Simulation summary

compound & space group & system & functional & remark & result \\
\hline
ScPd9Ag2 & P4/mmm & Cu substituting for Ag, 1 in 8 & PBEsol & - & substitution energy -0.06 eV \\
(10-10) GaNTi₂ surface & No. 194 & film thickness 12.9 Å & r2SCAN & - & density of states within about 0.2 eV of the Fermi level 0.656 states/eV per atom \\
CGe₂Si₃Sn₂ & No. 6 & - & N12 & - & formation energy 0.34 eV/atom \\
LiRhZn & No. 6 & - & LDA & - & density of states within about 0.4 eV of the Fermi level 0.605 states/eV per atom \\
AsPd₂ & No. 9 & - & r2SCAN & - & density of states within about 0.4 eV of the Fermi level 0.356 states/eV per atom \\
(10-11) Cd₂EuSb₂ surface & No. 164 & film thickness 10.7 Å & LDA & doubtful: it includes the strain energy of another functional's geometry & surface energy 0.44 J/m2 \\
Au₁₆Cu₁₅Mo & No. 139 & - & r2SCAN+SOC & - & density of states within about 0.4 eV of the Fermi level 0.381 states/eV per atom \\
Hf₆N₇Ti & No. 139 & point defect Zr(Hf) (site 1 of 3), 16.7% Zr doping & r2SCAN & doubtful & lattice constant c 31.55 Å \\
(001) Au₃PdSn₆ surface & No. 14 & film thickness 14.4 Å & PBEsol & doubtful: the cells may differ in a second way, such as a distortion that only some of them made, so their differences needn't come from the stated change & work function 4.23 eV \\
(10-10) NiP₂W surface & No. 194 & film thickness 14.4 Å & LDA & - & work function 5.11 eV \\
Ba₃MgO & No. 221 & point defect Sn(Mg), 1 out of 8 & PBEsol & - & density of states within about 0.4 eV of the Fermi level 0.890 states/eV per atom \\
(10-10) La₃MgZn₄ surface & No. 166 & film thickness 4.4 Å & HSE06 & - & work function 3.00 eV \\
GaAl4AsSb4 & R3m & (11-20) surface, 8.6 Å film & HISS & doubtful: it includes the strain energy of another functional's geometry & surface energy 0.65 J/m2 \\
(100) GaNTi₃ surface & No. 127 & film thickness 8.5 Å & r2SCAN & - & work function 2.72 eV \\
Ge₄MoTi & No. 12 & point defect Sc(Ti), 1 out of 6 & r2SCAN+D3(BJ) & doubtful: it includes the strain energy of another functional's geometry & substitution energy 0.25 eV \\
CoIn₂NiSb₂ & No. 160 & - & vdW-DF-C09 & - & density of states within about 0.2 eV of the Fermi level 0.388 states/eV per atom \\
MgZrPtPd & F-43m & neutral Pd-on-Pt antisite, 32-atom cell, from the pure elements & PBEsol & - & formation energy 0.60 eV \\
Pt5B2 & C2/c & (110) surface, 9.0 Å film & HSE06 & - & density of states within about 0.2 eV of the Fermi level 0.285 states/eV per atom \\
As₂Cs₂Ge & No. 72 & point defect Ba(Cs), 25% Ba doping & r2SCAN & - & theoretical gap between filled and empty levels 0.000 eV \\
NbW2S5Te & Cm & sheet, 2 layers & rVV10 & - & cleavage energy 0.50 J/m2 \\
O₈Sr₂Ti₃ & No. 12 & point defect Ta(Ti) (site 2 of 2), 1 out of 6 & RS-DDH & - & theoretical widest gap near the Fermi level 3.314 eV; theoretical gap between filled and empty levels 1.085 eV; net spin moment of the cell 1 μB; largest spin moment on one atom 0.683 μB \\
Sn2Pt2S7Te & Cm & neutral Sn-on-Pt antisite, 24-atom cell & HSE06 & - & theoretical widest gap near the Fermi level 1.166 eV; theoretical gap between filled and empty levels 1.166 eV \\
TaWReS6 & Cm & sheet, 2 layers & rVV10 & doubtful & ionization energy 5.41 eV \\
Ba2ScBiO6 & Fm-3m & Sn substituting for Bi, 1 in 4 & PBEsol & doubtful & net spin moment of the cell 0.301 μB; largest spin moment on one atom 0.027 μB \\
SrRuIrSi2 & I-4m2 & Pt substituting for Ru, 1 in 5 & r2SCAN & - & substitution energy -0.53 eV \\
NiPdPtSc & No. 47 & neutral point defect Pt(Sc), 32 atoms/cell & r2SCAN & - & density of states within about 0.4 eV of the Fermi level 0.693 states/eV per atom; spin polarisation near the Fermi level -46.33 %; net spin moment of the cell 5.077 μB; largest spin moment on one atom 0.554 μB \\
Al₇Ba₂Mg & No. 115 & - & r2SCAN & - & lattice constant a 4.593 Å; lattice constant c 11.55 Å \\
CaMnSi2O6 & C2/c & V substituting for Si, 1 in 8 & optPBE-vdW & not the ground state & net spin moment of the cell 21 μB; largest spin moment on one atom 4.485 μB \\
As₂GaIn₂P & No. 6 & - & r2SCAN & - & mean electron effective mass 0.04 m_e \\
CaPdGa2Ge & I4mm & (100) surface, 8.2 Å film & r2SCAN & - & mean distance to the nearest neighbour 2.632 Å; distance between the film's outermost nuclei 6.410 Å; shortest distance between two atoms 2.505 Å \\
A15 Mo₃Sn & No. 223 & point defect Mg(Mo), 1 out of 24 & SOGGA & - & density of states within about 0.4 eV of the Fermi level 0.562 states/eV per atom \\
(11-20) CCrTi surface & No. 160 & film thickness 7.4 Å & HSE06 & - & theoretical band gap 0.00 eV \\